First-principles data

Compound, Case, Functional, Remark, Result
the gas-phase protolysis TiI4 + CH3CH2OH → Ti(CH3CH2O)I3 + HI, -, ωB97X-D3(BJ), -, reaction entropy at 298 K and 1 bar 9.6 J/(mol K); zero-point contribution to the reaction enthalpy -12.7 kJ/mol
gas-phase formation of SiCl4 and SnHCl3 from SiHCl3 and SnCl4 via ligand exchange, -, ωB97X-D3(BJ), -, reaction entropy at 298 K and 1 bar -2.6 J/(mol K); zero-point contribution to the reaction enthalpy -2.9 kJ/mol
gas-phase protolysis MoHCp(CO)3 + HI → MoHI(CO)3 + CpH, -, ωB97X-D3(BJ), -, reaction entropy at 298 K and 1 bar 47.5 J/(mol K); zero-point contribution to the reaction enthalpy 7.8 kJ/mol
gas-phase metathesis (C5H5)Ru(CO)₂(C₂H₅) + SiH(CH3)3 → (C5H5)Ru(CO)₂H + Si(CH2CH3)(CH3)3, -, ωB97X-D3(BJ), -, reaction entropy at 298 K and 1 bar 12.0 J/(mol K); zero-point contribution to the reaction enthalpy -1.2 kJ/mol
the gas-phase reaction Ti(vinyl)(OMe)3 → Ti(OMe)3 + vinyl, -, PBE0-D3(BJ), not checked against measurements, reaction entropy at 298 K and 1 bar 183 J/(mol K)
gas-phase protolysis Ni(CH2CHCH2)Cp + CH3SH → Ni(CH2CHCH2)(CH3S) + CpH, -, ωB97X-D3(BJ), -, reaction entropy at 298 K and 1 bar 5.2 J/(mol K); zero-point contribution to the reaction enthalpy 4.3 kJ/mol
gas-phase formation of Ru(OH)2(CO)3 and HCl from Ru(OH)Cl(CO)3 and H2O by protonolysis, -, ωB97X-D3(BJ), -, reaction entropy at 298 K and 1 bar -3.0 J/(mol K); zero-point contribution to the reaction enthalpy -5.2 kJ/mol
gas-phase ligand exchange Rh(Me-amd)(CO)2 + GeH4 → RhH(CO)2 + GeH3N(C(CH3)(NCH3))(CH3), "Me-amd: N,N'-dimethylacetamidinate", ωB97X-D3(BJ), -, reaction entropy at 298 K and 1 bar 47.8 J/(mol K); zero-point contribution to the reaction enthalpy -0.3 kJ/mol
gas-phase formation of Sn(CH3)(OH)3 and CH4 from Sn(CH3)2(OH)2 and H2O by protonolysis, -, ωB97X-D3(BJ), -, reaction entropy at 298 K and 1 bar -15.5 J/(mol K); zero-point contribution to the reaction enthalpy 1.5 kJ/mol
vapor-phase oxidative addition (OA) step CoCl2 + CH3CH2I → Co(C2H5)Cl2I, -, ωB97X-D3(BJ), spin-contaminated; a ground state's spin is unsure, reaction entropy at 298 K and 1 bar -134.3 J/(mol K); zero-point contribution to the reaction enthalpy -3.5 kJ/mol
the gas-phase protolysis IrF5I + HI → IrF4I2 + HF, -, ωB97X-D3(BJ), "a species has a lower, rearranged form", reaction entropy at 298 K and 1 bar -3.3 J/(mol K); zero-point contribution to the reaction enthalpy 3.2 kJ/mol
the gas-phase protolysis WH2F4 + H2 → WH3F3 + HF, -, ωB97X-D3(BJ), -, reaction entropy at 298 K and 1 bar 37.1 J/(mol K); zero-point contribution to the reaction enthalpy 8.7 kJ/mol